C substituting Si at the coincidence heterointerface of B20-structure CoSi(001) with O-terminated α-quartz SiO2(0001), Si-site substitutional solute 1.2 Å off the interface plane, 1 solute per 1.54 nm², 8:7 surface-cell ratio, 0° in-plane rotation, SiO2 under 2.9% and 1.8% strain | r²SCAN (remark: not checked against measurements; an idealized interface, with no sites tried inside the SiO2; the partner has distorted; the host has moments that may be an artifact; the interface was relaxed in a higher electronic state) | segregation energy E_seg (zero: solute substituting in bulk CoSi, negative: bound) -2.00 eV
Co-site P at the commensurate B20 CoSi(001)/TiN(111) heterointerface, Ti-terminated on the TiN side, area per solute 1.15 nm², supercell with 6:15 surface cells, rotation angle 0°, in-plane strains in TiN of 1.5% and -2.4% | RPBE (remark: not checked against measurements; an idealized interface, with no sites tried inside the TiN; the interface was relaxed in a higher electronic state; the solute relaxes over 1 Å off that site) | solute binding energy at the most stable site relative to a substitutional site in bulk CoSi, negative if bound -3.04 eV